α-cristobalite SiO$_{2}$(101) with 4.9 single Si-OH groups per nm², reaction O-H* + SiCl4 → O-SiCl3* + HCl (first ligand exchange), slab model with a 1.63 nm² lateral cell
functional: transition-state theory on ωB97M-V//r2SCAN+rVV10
remark: r2SCAN+rVV10 missed its lab check on barriers
log10 of the rate of crossing the barrier in s⁻¹ (from the gas at 1 Torr, per free site, 100 °C): -6.3
log10 of the rate of crossing the barrier in s⁻¹ (from the gas at 1 Torr, per free site, 200 °C): -4.8
log10 of the rate of crossing the barrier in s⁻¹ (from the gas at 1 Torr, per free site, 300 °C): -3.8
log10 of the rate of crossing the barrier in s⁻¹ (from the gas at 1 Torr, per free site, 400 °C): -3.1
log10 of the rate constant of crossing the barrier in s⁻¹ (from the adsorbed state, 100 °C): -0.7
log10 of the rate constant of crossing the barrier in s⁻¹ (from the adsorbed state, 200 °C): 1.8

otherwise H-passivated Si(110) surface, reaction GeH4(g) → GeH3* + H* (dissociative adsorption) at two bonded surface atoms (bare Ge and bare Ge), slab model with a 1.25 nm² lateral cell
functional: transition-state theory on rev-vdW-DF2//r2SCAN+rVV10
remark: r2SCAN+rVV10 missed its lab check on barriers
log10 of the rate of crossing the barrier in s⁻¹ (from the gas at 1 Torr, per free site, 400 °C): -1.3
log10 of the rate of crossing the barrier in s⁻¹ (from the gas at 1 Torr, per free site, 600 °C): -0.3
log10 of the rate of crossing the barrier in s⁻¹ (from the gas at 1 Torr, per free site, 800 °C): 0.4
log10 of the rate of crossing the barrier in s⁻¹ (from the gas at 1 Torr, per free site, 1000 °C): 1.0
log10 of the rate constant of crossing the barrier in s⁻¹ (from the adsorbed state, 400 °C): 6.2
log10 of the rate constant of crossing the barrier in s⁻¹ (from the adsorbed state, 600 °C): 7.5

H-covered Si(001)-2×1 with unrebonded SB steps, reaction PH3(g) + H* → PH2* + H2(g) (exchange with a surface group; the two bonds swap partners) at a surface Si atom at a step's edge, slab model with a 4.73 nm² lateral cell
functional: transition-state theory on r2SCAN+rVV10
remark: not checked against measurements
log10 of the rate of crossing the barrier in s⁻¹ (from the gas at 1 Torr, per free site, 400 °C): -12.4
log10 of the rate of crossing the barrier in s⁻¹ (from the gas at 1 Torr, per free site, 600 °C): -8.9
log10 of the rate of crossing the barrier in s⁻¹ (from the gas at 1 Torr, per free site, 800 °C): -6.7
log10 of the rate of crossing the barrier in s⁻¹ (from the gas at 1 Torr, per free site, 1000 °C): -5.1
log10 of the rate constant of crossing the barrier in s⁻¹ (from the adsorbed state, 400 °C): -4.9

β-Si$_{3}$N$_{4}$(0001) with a NH$_{2}$ coverage of 6.0 nm⁻² and a NH coverage of 6.0 nm⁻², etch step (*N)2(*NH)Si(NH2) + H2O(g) → (*N)(*NH)Si(NH2)(OH) + *NH (H2O breaking the Si-N back bond (to *N)), periodic surface cell, 1.50 nm² in area
functional: transition-state theory on RPBE//r2SCAN+rVV10
remark: r2SCAN+rVV10 missed its lab check on barriers; the saddle may be that of another motion
log10 of the rate of crossing the barrier in s⁻¹ (from the gas at 1 Torr, per free site, 25 °C): -38.4
log10 of the rate of crossing the barrier in s⁻¹ (from the gas at 1 Torr, per free site, 250 °C): -21.4
log10 of the rate of crossing the barrier in s⁻¹ (from the gas at 1 Torr, per free site, 600 °C): -12.3
log10 of the rate constant of crossing the barrier in s⁻¹ (from the adsorbed state, 25 °C): -30.1